Crystal, Symmetry, Case, Method, Remark, Result
LaYAl2O6, #44, applied [001]–[100] shear of +5.4%, GGA-PBEsol, doubtful, minimum first-shell distance around La 2.339 Å
antiperovskite Co3ZnN, -, -, GGA-PBE, -, formation energy -0.1 eV atom⁻¹
Al3PAs2, #119, -, PET-OMAD-S (machine-learned potential), -, shear modulus (VRH average) 37.31 GPa; Young's modulus (Voigt–Reuss–Hill average) 95.45 GPa; single-crystal elastic constant C11 130.2 GPa; single-crystal elastic constant C12 31.03 GPa; single-crystal elastic constant C13 55.37 GPa; single-crystal elastic constant C33 104.6 GPa
Mg3ZnGe2O8, R-3m, -, rigid-ion Morse (force field), -, atomic volume 10 A^3/atom
BaLaCo2O6, #123, ferromagnetically ordered, GGA-PBEsol, -, atomic volume 11 A^3/atom
VSnS4, -, "freestanding sheet, in-plane strain: +1.5%, biaxial", GGA-PBEsol, -, work function 6.0 eV
AgNiAsCl, #160, P = 20 GPa, PBE+rVV10L, -, atomic volume 15 A^3/atom
CuSbS2, #160, -, DFT-LDA, -, density of states within about 0.2 eV of the Fermi energy 0.527 states/eV per atom; mean Fermi velocity ⟨vF⟩ 5.088 10⁵ m/s